Computed values

V2CS2 (P-3m1), neutral C vacancy, 35-atom cell; PBEsol+DMFT; long-time d-shell moment in the paramagnet (maximum over sites) 0.223 Bohr magnetons; largest equal-time local magnetic moment of any d shell 1.779 Bohr magnetons
La-Ir-Ni compound La₆IrNi (P1̄); PBEsol+DMFT; long-time d-shell moment in the paramagnet (maximum over sites) 0.044 Bohr magnetons; largest equal-time local magnetic moment of any d shell 1.011 Bohr magnetons; quasiparticle mass renormalisation 1.020
cesium cobalt phosphide (CsCo₂P₂) (I4/mmm), (100)-oriented surface, 3.6 Å thin film; PBEsol+DMFT; long-time d-shell moment in the paramagnet (maximum over sites) 0.320 Bohr magnetons; largest equal-time local magnetic moment of any d shell 1.435 Bohr magnetons; quasiparticle mass renormalisation 1.475
vanadium molybdenum tantalum sulfide (VMo₂TaS₈) (Pmm2), substitutional chromium impurity at the molybdenum site (site 2 of 2), on 1 of 4 sublattice sites; PBEsol+DMFT; long-time d-shell moment in the paramagnet (maximum over sites) 0.898 Bohr magnetons; largest equal-time local magnetic moment of any d shell 2.118 Bohr magnetons
nickel copper sulfide (Ni₃Cu₃S₈) (R3̄m), neutral nickel-site vacancy, 28-atom host supercell; PBEsol+DMFT; long-time d-shell moment in the paramagnet (maximum over sites) 0.162 Bohr magnetons; largest equal-time local magnetic moment of any d shell 1.135 Bohr magnetons
yttrium copper oxide (YCu₃O₄) (Pm3̄n); PBEsol+DMFT; long-time d-shell moment in the paramagnet (maximum over sites) 0.162 Bohr magnetons; largest equal-time local magnetic moment of any d shell 0.660 Bohr magnetons
Ir-Co-Ni compound IrCo₂Ni (P6̄m2); PBEsol+DMFT; long-time d-shell moment in the paramagnet (maximum over sites) 0.792 Bohr magnetons; largest equal-time local magnetic moment of any d shell 1.639 Bohr magnetons; quasiparticle mass renormalisation 2.079
Ba6Ni5O15 (R32), Pt substituting for Ni (site 2 of 3), 1 in 5; PBEsol+DMFT; long-time d-shell moment in the paramagnet (maximum over sites) 1.914 Bohr magnetons; largest equal-time local magnetic moment of any d shell 1.943 Bohr magnetons
Ge₃N₄ (I4₁/amd), substitutional copper impurity at the germanium site (4-fold site), on 1 of 12 sublattice sites; PBEsol+DMFT; long-time d-shell moment in the paramagnet (maximum over sites) 0.018 Bohr magnetons; largest equal-time local magnetic moment of any d shell 0.393 Bohr magnetons
FeBaS₂O₈ (P3̄), neutral copper interstitial, 36-atom host supercell; PBEsol+DMFT; long-time d-shell moment in the paramagnet (maximum over sites) 3.889 Bohr magnetons; largest equal-time local magnetic moment of any d shell 3.905 Bohr magnetons
Sc-Mo-Al compound Sc₂MoAl₃ (R3̄m); PBEsol+DMFT; long-time d-shell moment in the paramagnet (maximum over sites) 0.171 Bohr magnetons; largest equal-time local magnetic moment of any d shell 1.792 Bohr magnetons
potassium scandium ruthenium oxide (KScRu₂O₆) (Imm2); PBEsol+DMFT; long-time d-shell moment in the paramagnet (maximum over sites) 1.204 Bohr magnetons; largest equal-time local magnetic moment of any d shell 1.877 Bohr magnetons